DFT results

Task: estimate the PBEsol result for the (010) surface of MnRh6Al5 (Cmmm) (18.9 Å film).
Answer: magnetic moment 0.36 μ_B/atom

Q: What does PBEsol+DMFT give for HfTa2MoC3 (Cm)?
A: The largest persistent d-electron local moment in the paramagnet is 0.000 μ_B, the maximum instantaneous local moment of a d shell is 1.723 μ_B and the quasi-particle mass in units of the bare band mass is 1.020.

Task: estimate the r²SCAN result for a neutral As vacancy (site 3 of 3) in Ga7As6Sb (I-4m2) (28-atom cell).
Answer: calculated gap between the highest occupied and lowest unoccupied levels 0.000 eV

Task: estimate the r2SCAN+SOC result for a SrPt2Ge(10-10) slab (P63/mmc) (11.3 Å thick film) (remark: doubtful: it includes the strain energy of another functional's geometry).
Answer: surface energy σ 1.39 J/m2